DFT results

[r2SCAN on r2SCAN+rVV10 geometries] Si(100)-(2×1) with every dimer capped by one OH and one H, the OH groups aligned on one side of the row, O atom (in Cl2MoO2; bonded to Mo, and to Si of the surface) of reacted MoO2Cl2 (inserted into a surface Si-Si bond), coverage = 0.85/nm2 (remark: other products may be lower): Q_Bader of O (ground state) = -1.30 e
[DFT (r2SCAN)] non-crystalline InGaZnO4 formed by cooling at 270 kelvin per picosecond, O atom (bonded to 2 Ga and 1 Zn; 3.11 Å from the defect) at an O vacancy (charge 0; the missing O was bonded to 2 Ga and 1 Zn; nearest metals Zn at 1.6 Å, Ga at 1.8 Å, Ga at 1.8 Å, Zn at 3.2 Å and In at 3.4 Å) (remark: not checked against measurements; a learned potential made the glass; with the core hole its sign may differ): initial-state oxygen 1s core-electron binding energy minus its mean value in the film without defects = 0.34 eV, initial-state contribution to the O 1s binding energy shift, referenced to the same atom with no defect present = 0.12 eV
[r2SCAN+rVV10] InF3(01-12) facet, ligand transfer F* + SiCl4 → Cl* + SiFCl3, which hands Cl to a top In atom (originally bonded to 6 F), surface area of 1.17 nm² per cell (remark: this method missed its lab check on barriers): intrinsic activation energy (relative to the adsorbed reactant) = 0.34 eV, transition-state energy relative to the separated reactants = -0.13 eV, reverse activation energy from the adsorbed products = 0.93 eV, max_(i<j) (Ej − Ei) along the reaction path, including desorption = 0.34 eV
[ωB97X-D3(BJ)] the transition state of the gas-phase addition OsO4 + SiH4 → OsH(O)3(SiH3O), singlet path: modulus of the imaginary frequency ω‡ = 426 cm-1, r(Os–Si) for the extra bond linking the two reactants = 2.87 Å, Mayer bond order of the additional Os–Si bond between the two reactants = 0.21, Hirshfeld charge of the first reactant fragment = 0.01 e
[ωB97M-V//ωB97X-D3(BJ)] the gas-phase dissociation SbO(OH)⁻ → Sb(OH)⁻ + O (remark: not checked against measurements): dissociation energy D_0 = 4.96 eV
[detailed balance with unit sticking on optB88-vdW//rev-vdW-DF2] HCHO adsorbate on Ni-terminated δ-Ni2Si(100) (lattice axes b < a < c) (remark: the same calculation in rev-vdW-DF2 missed its lab check on binding energies): log10(kd/s⁻¹) for desorption at 200 °C = 6.0, log10(kd/s⁻¹) for desorption at 300 °C = 7.9, log10(kd/s⁻¹) for desorption at 400 °C = 9.2
[r2SCAN+rVV10] carbon-doped oxide (SiCOH) with two CH3 for every three Si (amorphous Si27C18O45H54 model), reaction Si-CH3 + HBr → Si-Br + CH4 of one molecule with one Si-CH3 bond, single typical site: bond length 1.84 Å, Si under attack with 3 O and 1 C neighbors, departing C with 3 H and 1 Si neighbors and angles to the bond of 110°, 112° and 112° (remark: the glass is a bond-switching model): zero-point energy correction to the pre-reaction complex energy (relative to the free gas and the empty glass) = 0.04 eV, zero-point energy correction to the transition-state energy relative to the free gas and the empty glass = 0.07 eV, vibrational zero-point term in the reaction energy (starting from the free molecule and the gas-free glass, ending with the by-product as free gas) = 0.08 eV
[DFT-PBEsol] diplatinum silicide (Pt2Si) [I4/mmm, tetragonal], oxygen interstitial defect (O_i) (remark: not checked against measurements): formation energy above that of the most favorable O site, at the Pt-rich extreme where the formation energy of a native defect falls to zero = 0.26 eV, formation energy above that of the most favorable O site, at the Si-rich extreme where the formation energy of a native defect falls to zero = 1.80 eV, defect formation energy relative to the lowest-energy O site, with chemical potentials halfway between their extremes = 1.03 eV